Simulation summary

We ran r²SCAN on the (100) facet of Ca4N4Ru (P-1, #2) and found that its work function φ is 2.47 eV.
We ran r²SCAN on the (015) facet of HfNb3 (Immm, #71) and found that its work function φ is 3.77 eV.
When the (0001) facet of 1T-niobium ditelluride (P-3m1, #164) is calculated with rev-vdW-DF2, the work function φ is 4.85 eV.
When the (001) surface of Gd2RuGa4Sn2 (I4/mmm) is calculated with r²SCAN, the work function φ is 3.71 eV.
When the (101) facet of CoSnY (Pnma, #62) is calculated with r²SCAN, the work function φ is 3.35 eV.
When the (100) facet of C2MoY (Pnma, #62) is calculated with r²SCAN, the work function φ is 4.09 eV.
We ran r2SCAN+rVV10 on the (11-20) facet of Ag3Li3Sn (R3m, #160) and found that its work function φ is 4.04 eV.
We ran r²SCAN on the (0001) surface of B13C2 (R-3m) and found that its work function φ is 5.26 eV.
When the (010) facet of Ag5RhY6 (Cmmm, #65) is calculated with r²SCAN, the work function φ is 3.32 eV.
We ran r²SCAN on the (100) surface of ZrRh3B (Pm-3m) and found that its work function φ is 3.66 eV.
We ran r2SCAN+rVV10 on the (010) facet of B4TaTh (Cmmm, #65) and found that its work function φ is 2.94 eV.
We ran r²SCAN on the (110) facet of Ag2InLa (Fm-3m, #225) and found that its work function φ is 3.38 eV.